crystal	theory	remark	result
one V atom on a substrate-free 1H-MoTe₂ single layer with an isolated Te vacancy in the upper atomic plane of Te	HSE06+rVV10 on r²SCAN+rVV10 geometries	not checked against measurements; the top is a crossing of two electronic states; from below, a trap on the path costs more to leave; assumes that the spin changes freely; leaving the opening costs more; this method shows no barrier at that structure	activation energy for passing through the sheet from below, starting from the landing site -0.04 eV
1H-WSe₂ monolayer (free-standing) with two nearest-possible Se vacancies on opposite faces, plus one Br atom	HSE06-D3(BJ) on r²SCAN+rVV10 geometries	r2SCAN+rVV10 missed the one such barrier measured; bonds of the sheet break open; new bonds form within the sheet; an electronic state is unsure; the atom probably desorbs more easily than it passes; partly strain, at r2SCAN+rVV10's lattice constant	energy barrier for passing through the sheet from the landing site 2.88 eV
one Li atom on free-standing monolayer h-BN with a single B vacancy, at 4% biaxial tension	rev-vdW-DF2 on r²SCAN+rVV10 geometries	not checked against measurements; leaving the opening costs more	energy barrier for passing through the monolayer from the landing site 0.93 eV
single Se atom on free-standing graphene with a divacancy whose 4 edge carbons are substituted by N	r²SCAN+rVV10	r2SCAN+rVV10 missed the one such barrier measured; the top is no saddle, but the path's highest minimum; only between two bound sites, not for getting free	energy barrier for passing through the sheet from the landing site 0.00 eV
lone In adatom on a suspended 1H-MoS₂ sheet, one layer thick, strained 6% in biaxial tension, with two nearest S vacancies on opposite surfaces	RPBE on r²SCAN+rVV10 geometries	not checked against measurements; the saddle is unconfirmed; assumes that the spin changes freely; leaving the opening costs more	energy barrier for passing through the monolayer from the landing site 1.22 eV; permeation barrier across the sheet, referenced to the lowest-energy site 1.03 eV
single C atom on free-standing 1L h-BN with a four-atom vacancy of one B plus its three first neighbours	r²SCAN+rVV10	r2SCAN+rVV10 missed the one such barrier measured; bonds of the sheet break open; the top is no saddle, but the path's highest minimum; only between two bound sites, not for getting free; leaving the opening costs more	energy barrier for passing through the sheet from the landing site 0.00 eV
isolated Li atom on suspended defect-free graphene, strained 2% biaxially in tension	HSE06+rVV10 on r²SCAN+rVV10 geometries	not checked against measurements	energy barrier for passing through the monolayer from the landing site 6.64 eV
one Cl atom on free-standing h-BN monolayer with a four-atom pore (one N plus its three neighbours removed) lined by 6 substitutional O	HSE06-D3(BJ) on r²SCAN+rVV10 geometries	r2SCAN+rVV10 missed the one such barrier measured; a trap on the path costs more to leave; the atom probably desorbs more easily than it passes; partly strain, at r2SCAN+rVV10's lattice constant	energy barrier for passing through the sheet from the landing site 1.25 eV
single Ca atom on free-standing ML 1T-PtSe₂ with a top-bottom Se vacancy pair at the shortest possible separation	RPBE on r²SCAN+rVV10 geometries	not checked against measurements; leaving the opening costs more	energy barrier for passing through the monolayer from the landing site 1.52 eV
K adatom on free-standing 1L 1H-MoSe₂ with a MoSe6 nanopore (one Mo and all six Se bonded to it absent)	HSE06+rVV10 on r²SCAN+rVV10 geometries	not checked against measurements; the empty opening is metastable; leaving the opening costs more	energy barrier for passing through the monolayer from the landing site 0.83 eV
one P atom on a suspended h-BN monolayer with a V_B whose 3 rim atoms are O-substituted	HSE06-D3(BJ) on r²SCAN+rVV10 geometries	r2SCAN+rVV10 missed the one such barrier measured; bonds of the sheet break open; the atom probably desorbs more easily than it passes; assumes that the spin changes freely; partly strain, at r2SCAN+rVV10's lattice constant	energy barrier for passing through the sheet from the landing site 2.37 eV
free-standing graphene membrane with a 21.8° 5-7 tilt grain boundary and one N atom	HSE06-D3(BJ) on r²SCAN+rVV10 geometries	r2SCAN+rVV10 missed the one such barrier measured; bonds of the sheet break open; only between two bound sites, not for getting free; leaving the opening costs more; partly strain, at r2SCAN+rVV10's lattice constant	energy barrier for passing through the sheet from the landing site 0.97 eV